First-principles data

Calculations on a surface Ge atom (bonded to 3 Ge, and to Cl of the adsorbate; 0.6 Å below the adsorbate-free surface's top heavy atom; one of 2 alike) beside the adsorbed product of the step TiCl4 → TiCl3* + Cl* on bare Ge(100), with buckled dimers (p(2×2)) (coverage 0.78 per nm²) with r2SCAN+rVV10 (remark: the product may have lower forms) yield a shortest bond length Ge-Ge of 2.46 Å, a longest bond length Ge-Ge of 2.53 Å and a bond length Ge-Cl (to the adsorbate) of 2.19 Å.